## zirconium titanium niobium nitride ZrTi₃NbN₅ in R3m, Vac_Ti[0] defect (site 3 of 3), 40-atom cell
DFT-r2SCAN results
remark: doubtful: the cells may differ in a second way, such as a distortion that only some of them made, so their differences needn't come from the stated change
density of states within about 0.4 eV of the Fermi energy: 0.362 states/eV per atom

## TiCoGe in Pnma, Al substituting for Ge, 1 in 8
DFT-r2SCAN results
unit-cell parameter a: 6.187 Å
b lattice parameter: 3.808 Å
c-axis lattice parameter: 6.940 Å
average bond length at the dopant site (9 nearest neighbors): 2.544 Å
relative change in mean atomic volume: 0.376 %

## SrMg₃Hf₂Zr₂Sb₈ in C2/m
PET-OMat-S (machine-learned potential) results
bulk modulus B0: 56 GPa

## BaAg₂VSeS₃ in P1
DFT-r2SCAN results
magnetic moment per atom: 0.13 μ_B/atom

## vanadium tin platinum selenide VSnPtSe₆ in Cm, 2D form, 2 layers
r²SCAN+D3(BJ) results
remark: doubtful
CBM depth below vacuum: 5.69 eV

## ordered W₀.₅Mo₀.₅S₀.₂₅Te₁.₇₅ in P1, Bi_Te defect (site 6 of 7), 1 in 14
DFT-r2SCAN results
remark: doubtful: the moment doesn't fit the electron count, so bands are partly filled on this k-mesh
M_tot per cell: 0.557 Bohr magnetons
highest spin magnetic moment among all atomic sites: 0.120 Bohr magnetons

## orthorhombic CoSe2 in Pnnm, Al substituting for Co, 1 in 8
DFT-r2SCAN results
substitutional energy: -0.58 eV

## Ba2ScHfO6 in Fm-3m
DFT-r2SCAN results
unit-cell parameter a: 8.358 Å